DFT results

- the reaction Ru(C2H5)Cp(CO)2* → Ru(C2H4)Cp(CO)2* + H* on Ru(10-15) precovered with 8.9 CO per nm², 1.69 nm² cell: RPBE//rev-vdW-DF2 (remark: it binds differently on the clean surface) ΔΔE_TS (covered − clean, each vs. gas phase) 2.88 eV
- HCHO* → HCO* + H* on Ir(111) already carrying 7.8 × 10¹⁴ Cl adatoms/cm², 1.03 nm² surface supercell: optB88-vdW//rev-vdW-DF2 (remark: the same calculation in rev-vdW-DF2 missed its lab check on clean surfaces' barriers; the layer rearranges into a higher form than its reference, and a lower one may exist; the search may have missed a lower arrangement of the layer; the clean surface's value is doubtful) ΔΔE_TS (covered − clean, each vs. gas phase) 0.85 eV